First-principles data

hafnium diboride (HfB₂) in P6/mmm, no. 191, Agᵢ migration / RPBE on r2SCAN geometries (remark: not checked against measurements) / energy cost of the true interstitial over the most stable form, where it replaces a host atom on its site 3.81 eV
Ni/Mo(211) (single adatom) / PBEsol (remark: the same calculation in r2SCAN+rVV10 missed its lab check on barriers) / lowest hopping diffusion barrier 0.443 eV / hopping barrier in the direction with the second-lowest diffusion barrier 1.443 eV / E_exch, barrier for swapping with a top-layer atom 1.548 eV
C substituting for Si at the Σ5 (310)[001] symmetric tilt grain boundary in fluorite NiSi₂, 1 solute atom per 0.92 nm² / r2SCAN (remark: not checked against measurements) / segregation energy from its most stable form, off the lattice sites beside an empty Si site, in bulk NiSi2 (negative if bound) (most stable site) -2.12 eV
Cl/Si₀.₅Ge₀.₅(100)-(2×1) with two Cl per dimer, one on each atom, surface Cl atom (bonded to Si; 1.2 Å below the adsorbate-free surface's top heavy atom) beside intact adsorbed pyridine, 0.82 nm⁻² coverage / r2SCAN+rVV10 (remark: one random arrangement of the alloy; a bond of the surface opens) / d(Cl–Si) 2.28 Å